* a-HfO2 on a-InGa3Zn2O8, Hf atom (bonded to 7 O at 2.06 to 2.30 Å; 5.7 Å into the amorphous HfO2 from the interface) in a stack: PBEsol ΔSCF on HSE06 geometries (remark: atoms' shifts narrowly missed their lab check; one small model of the interface; the frozen core made Hf's shifts 21% too large in test molecules) Hf 4f binding energy shift relative to the average inside the amorphous HfO2 0.14 eV, initial-state ΔBE(Hf 4f) vs. mean line in the a-HfO2 interior 0.18 eV, final-state contribution to the Hf 4f core-level shift relative to the mean line inside the amorphous HfO2 -0.04 eV
* amorphous HfO2 on amorphous Al2O3, Hf atom (bonded to 7 O at 2.04 to 2.38 Å; 2.9 Å from the defect's centre; 3.2 Å into the amorphous HfO2 from the interface) at an O vacancy (charge +2; 1.7 Å into the amorphous HfO2 from the interface) in a stack: HSE06 ΔSCF (remark: atoms' shifts narrowly missed their lab check; one small model of the interface; includes a wider rearrangement of the stack; the frozen core made Hf's shifts 21% too large in test molecules) core-level shift (CLS) of Hf 4f from its mean binding energy inside the pristine (defect-free) amorphous HfO2 0.67 eV
* o-Hf0.5Zr0.5O2 layer with a TiN(111) electrode on each side, Hf atom (bonded to 5 O at 2.07 to 2.56 Å and 1 N at 2.14 Å; bonded to the added N; 2.7 Å into the orthorhombic Hf0.5Zr0.5O2 from the electrode's outer plane that the polarization points away from) at N on O's site (1.4 Å outside the electrode's outer plane that the polarization points away from) in a stack: LAK ΔSCF on r²SCAN geometries (remark: atoms' shifts narrowly missed their lab check; one small model of the interface; the stack's own moments are left out; without the defect, a final state screened by an electron from the metal, up to 1 eV under the poorly screened one; a final state screened by an electron from the metal, up to 1 eV under the poorly screened one; the frozen core made Hf's shifts 21% too large in test molecules) Hf 4f chemical shift relative to the same atom in the absence of the defect -0.18 eV
* monoclinic hafnia (space group P2_1/c), indium-vacancy pair (In(Hf)–V(O)), charge -1, on the O site with 3 Hf at 2.04 to 2.14 Å, atom: Hf with 6 O at 2.00 to 2.23 Å, 2.2 Å from the defect: r²SCAN ΔSCF (remark: such values missed their lab check, which had only other elements; the frozen core may make Hf's shifts 10 to 20% too large) binding-energy shift of the Hf 4f photoemission peak from its position in the defect-free material -0.48 eV, Hf 4f BE shift due to initial-state effects, relative to the perfect lattice -0.24 eV, core-hole screening component of the hafnium 4f XPS chemical shift vs. the defect-free crystal -0.24 eV
* ordered Hf0.5Zr0.5O2 (space group Pc), nitrogen-tungsten pair (N(O)–W(Hf)), polar orthorhombic phase, Hf and Zr in alternate (001) planes, charge +1, on the O site with 2 Hf at 2.04 to 2.13 Å and 1 Zr at 2.17 Å, atom: Hf with 6 O at 2.03 to 2.24 Å and 1 N at 2.30 Å, 2.3 Å from the defect: r²SCAN ΔSCF (remark: such values missed their lab check, which had only other elements; the frozen core may make Hf's shifts 10 to 20% too large) binding-energy shift of the Hf 4f photoemission peak from its position in the defect-free material 0.13 eV, Hf 4f BE shift due to initial-state effects, relative to the perfect lattice 0.19 eV, core-hole screening component of the hafnium 4f XPS chemical shift vs. the defect-free crystal -0.06 eV
* orthorhombic Hf0.5Zr0.5O2 between W(001) electrodes with 6.0 more O per nm², Hf atom (bonded to 7 O at 2.09 to 2.27 Å; 2.3 Å from the defect's centre; 2.8 Å into the orthorhombic Hf0.5Zr0.5O2 from the electrode's outer plane that the polarization points away from) at an O vacancy (3.9 Å into the orthorhombic Hf0.5Zr0.5O2 from the electrode's outer plane that the polarization points away from) in a stack: r²SCAN ΔSCF (remark: atoms' shifts narrowly missed their lab check; one small model of the interface; the stack has a lower, rebuilt form; includes a wider rearrangement of the stack; a final state screened by an electron from the metal, up to 1 eV under the poorly screened one; the frozen core made Hf's shifts 21% too large in test molecules) Hf 4f chemical shift relative to the same atom in the absence of the defect -0.03 eV
* o-phase Hf0.5Zr0.5O2(100) on an amorphous SiO2 layer, Hf atom (bonded to 7 O at 2.03 to 2.23 Å; 6.4 Å into the orthorhombic Hf0.5Zr0.5O2 from the interface) in a stack: HSE06 ΔSCF (remark: atoms' shifts narrowly missed their lab check; one small model of the interface; the alloy is an ordered stand-in; the frozen core made Hf's shifts 21% too large in test molecules) Hf 4f binding energy shift with respect to the average peak position within the orthorhombic Hf0.5Zr0.5O2 0.04 eV
* amorphous HfO2 film with TiN(001) top and bottom electrodes and 5.2 × 10¹⁴ cm⁻² of extra oxygen, Hf atom (bonded to 7 O at 2.07 to 2.48 Å and 1 Cl at 2.76 Å; bonded to the added Cl; 3.4 Å into the amorphous HfO2 from the electrode's outer plane) at Cl on O's site (2.3 Å into the amorphous HfO2 from the electrode's outer plane) in a stack: LAK ΔSCF on r²SCAN geometries (remark: atoms' shifts narrowly missed their lab check; one small model of the interface; the stack has a lower, rebuilt form; a final state screened by an electron from the metal, up to 1 eV under the poorly screened one; the frozen core made Hf's shifts 21% too large in test molecules) Hf 4f chemical shift relative to the same atom in the absence of the defect -0.05 eV
* HfO2/Si(001), Hf atom (bonded to 7 O at 1.96 to 2.67 Å; 6.9 Å into the amorphous HfO2 from the interface) in a stack: PBEsol ΔSCF on HSE06 geometries (remark: atoms' shifts narrowly missed their lab check; one small model of the interface; the frozen core made Hf's shifts 21% too large in test molecules) Hf 4f binding energy shift relative to the average inside the amorphous HfO2 -0.30 eV, initial-state ΔBE(Hf 4f) vs. mean line in the a-HfO2 interior -0.30 eV, final-state contribution to the Hf 4f core-level shift relative to the mean line inside the amorphous HfO2 0.00 eV
* a-HfO2 on a-SiO2, Hf atom (bonded to 5 O at 1.93 to 2.13 Å; 2.0 Å from the defect's centre; 1.3 Å into the amorphous HfO2 from the interface) at an O vacancy (charge +2; 0.3 Å into the amorphous HfO2 from the interface) in a stack: PBEsol ΔSCF on HSE06 geometries (remark: atoms' shifts narrowly missed their lab check; one small model of the interface; includes a wider rearrangement of the stack; atoms move off their sites; the frozen core made Hf's shifts 21% too large in test molecules) core-level shift (CLS) of Hf 4f from its mean binding energy inside the pristine (defect-free) amorphous HfO2 0.86 eV, ΔE_init(Hf 4f) relative to the mean binding energy inside defect-free a-HfO2 0.73 eV, final-state term in ΔE_B(Hf 4f), taking the interior mean of the defect-free amorphous HfO2 as zero 0.13 eV
* a-HfO2 on monolayer MoS2, Hf atom (bonded to 7 O at 2.01 to 2.28 Å and 1 H at 2.27 Å; bonded to the added H; 5.7 Å into the amorphous HfO2 from the interface) at interstitial H (charge +1; 3.7 Å into the amorphous HfO2 from the interface) in a stack: PBEsol ΔSCF on HSE06+D3(BJ) geometries (remark: atoms' shifts narrowly missed their lab check; one small model of the interface; the frozen core made Hf's shifts 21% too large in test molecules) Hf 4f chemical shift relative to the same atom in the absence of the defect 0.41 eV, initial-state part of the defect-induced Hf 4f BE shift (same atom, with vs. without the defect) 0.41 eV, final-state relaxation contribution to the Hf 4f BE shift vs. the same atom with no defect 0.00 eV
* a-HfO2 on monolayer WSe2, Hf atom (bonded to 6 O at 2.03 to 2.15 Å; 6.0 Å into the amorphous HfO2 from the interface) in a stack: r²SCAN ΔSCF on HSE06+D3(BJ) geometries (remark: atoms' shifts narrowly missed their lab check; one small model of the interface; the frozen core made Hf's shifts 21% too large in test molecules) Hf 4f binding energy shift relative to the average inside the amorphous HfO2 -0.01 eV
* HfO2/SiO2 (both amorphous) between (001)-oriented TiN electrodes with O added at an areal density of 1.7 nm⁻², Hf atom (bonded to 6 O at 2.00 to 2.25 Å; bonded to the added O; 2.9 Å into the amorphous HfO2 from the electrode's outer plane) at interstitial O (2.0 Å into the amorphous HfO2 from the electrode's outer plane) in a stack: LAK ΔSCF on r²SCAN geometries (remark: atoms' shifts narrowly missed their lab check; one small model of the interface; includes a wider rearrangement of the stack; atoms move off their sites; without the defect, a final state screened by an electron from the metal, up to 1 eV under the poorly screened one; a final state screened by an electron from the metal, up to 1 eV under the poorly screened one; the frozen core made Hf's shifts 21% too large in test molecules) Hf 4f chemical shift relative to the same atom in the absence of the defect 0.15 eV
* HfO2 on GaN(0001), Hf atom (bonded to 3 O at 1.97 to 2.11 Å and 3 N at 2.24 to 2.31 Å; 0.5 Å into the amorphous HfO2 from the interface at the N face (000-1) of GaN) in a stack: PBEsol ΔSCF on HSE06 geometries (remark: atoms' shifts narrowly missed their lab check; one small model of the interface; the frozen core made Hf's shifts 21% too large in test molecules) Hf 4f binding energy shift relative to the average inside the amorphous HfO2 -0.26 eV, initial-state ΔBE(Hf 4f) vs. mean line in the a-HfO2 interior -0.11 eV, final-state contribution to the Hf 4f core-level shift relative to the mean line inside the amorphous HfO2 -0.15 eV
* amorphous HfO2 on monolayer WS2, Hf atom (bonded to 5 O at 1.93 to 2.43 Å and 1 S at 2.94 Å; 1.4 Å into the amorphous HfO2 from the interface) in a stack: r²SCAN ΔSCF on HSE06+D3(BJ) geometries (remark: atoms' shifts narrowly missed their lab check; one small model of the interface; the frozen core made Hf's shifts 21% too large in test molecules) Hf 4f binding energy shift relative to the average inside the amorphous HfO2 -0.15 eV
* HfO2/GaAs(110) stack, Hf atom (bonded to 6 O at 1.99 to 2.36 Å; 2.2 Å into the amorphous HfO2 from the interface) in a stack: HSE06 ΔSCF (remark: atoms' shifts narrowly missed their lab check; one small model of the interface; the frozen core made Hf's shifts 21% too large in test molecules) Hf 4f binding energy shift relative to the average inside the amorphous HfO2 0.07 eV
* IGZO (space group P2/m), hafnium-hafnium pair (Hf(In)–Hf(In)), Ga and Zn ordered in rows, charge +2, on the In site with 6 O at 2.17 to 2.23 Å, atom: Hf with 7 O at 2.08 to 2.30 Å, part of the defect: r²SCAN ΔSCF (remark: such values missed their lab check, which had only other elements; the frozen core may make Hf's shifts 10 to 20% too large) Hf 4f core-level shift with respect to Hf_Ga in the +1 charge state 0.65 eV, initial-state contribution to the Hf 4f core-level shift relative to substitutional Hf on the Ga site in charge state +1 0.71 eV, final-state contribution to the Hf 4f core-level shift relative to Hf on the Ga site in charge state +1 -0.06 eV
* alpha-quartz silicon dioxide, fluorine-hafnium pair (F(O)–Hf(Si)), charge +1, atom: Hf with 6 O at 1.89 to 2.84 Å, part of the defect: PBEsol ΔSCF on r²SCAN geometries (remark: such values missed their lab check, which had only other elements; the frozen core may make Hf's shifts 10 to 20% too large) Hf 4f core-level shift with respect to Hf_Si in the 0 charge state 1.52 eV